Calculated properties

compound, case, theory, remark, "core-level Hf 4f7/2 binding energy (from the vacuum level of the adsorbate-free surface, calibrated to one measured line) [eV]"
"hydroxylated monoclinic HfO2(-111), with 2.3 terminal OH and 2.3 bridging OH per nm²", "surface Hf atom (bonded to 6 O, and to O of the adsorbate; 1.8 Å below the adsorbate-free surface's top heavy atom; one of 2 alike) beside reacted acetylacetone (enol) (split into C5H7O2 (on Hf) and H (on O)), coverage 0.76 per nm²", PBEsol ΔSCF on r2SCAN+rVV10 geometries, "its lab check passed, but had no case like this; its calibration, in a metal, may not carry over; other products may be lower; less sure for a transition metal in a compound", 21.09